DFT results

Calculations on Ag2PbSiS2Se2 [#42] with PBEsol yield an enthalpy of formation of -0.37 eV per atom.
Calculations on YScPdCu [F-43m] with HSE06 yield an enthalpy of formation of -0.63 eV per atom.
With LDA, we obtain for YNbO4 [#65] (remark: doubtful: it includes the strain energy of another functional's geometry) an enthalpy of formation of -3.38 eV per atom.
With r²SCAN, we obtain for Li2AlGaI8 [#5] an enthalpy of formation of -1.10 eV per atom.
Calculations on Mg4IrAgSn2 [#187] with HSE06 (remark: doubtful: it includes the strain energy of another functional's geometry) yield an enthalpy of formation of -0.30 eV per atom.
Calculations on MgHfSb [P4/nmm] with PET-OMAD-S (machine-learned potential) yield an enthalpy of formation of -0.46 eV per atom.
With RPA@PBEsol, we obtain for VPt [Pm-3m] (remark: doubtful: it includes the strain energy of another functional's geometry) an enthalpy of formation of -0.30 eV per atom.
With PET-OMat-S (machine-learned potential), we obtain for Ga2TeS [R3m] an enthalpy of formation of -0.20 eV per atom.